First-principles data

| Crystal | Symmetry | Functional | Calculated band gap [eV] |
|---|---|---|---|
| Cs4LiCl5 | P4/m | HSE06 | 6.34 |